Simulation summary

compound & symmetry & method & VB1–VB2 splitting [eV] \\
\hline
K$_{2}$HgGeTe$_{4}$ & I$\bar{4}$2m, no. 121 & r2SCAN+rVV10 & 0.00 \\
Ca$_{3}$As$_{2}$P & P$\bar{6}$2m, no. 189 & r2SCAN+rVV10 & 0.00 \\